DFT results

In the lab, Co5La (CaCu5 type, P6/mmm) at ambient pressure shows a saturation moment per atom of 1.18 μB. DFT (PBEsol) predicts that CaCu5-type Co5La in P6/mmm (under an applied pressure of 12 GPa) has a total magnetic moment per atom of 1.07 μ_B/atom.
r2SCAN meta-GGA predicts that Re2O4Cl5 in P1 ((001) plane strained biaxially by -0.75%) has a total magnetic moment per atom of 0.09 μ_B/atom.
RPBE predicts that scandium manganese germanide (ScMn6Ge6) in P6/mmm has a total magnetic moment per atom of 0.90 μ_B/atom.
rSCAN predicts that Fe5Pd2PtNi2 in P4mm has a total magnetic moment per atom of 1.76 μ_B/atom.